formula & functional & remark & minimum activation energy for surface diffusion by hopping [eV] \\
\hline
single Cu adatom on the W(110) surface whose outermost layer is one-quarter Mg & GGA-PBEsol & not checked against measurements; the added element's arrangement is assumed & 0.867 \\
lone Cr ad-atom on Mo(110) & RPBE & the same calculation in r2SCAN+rVV10 missed its lab check on barriers; functionals disagree on its spin & 0.323 \\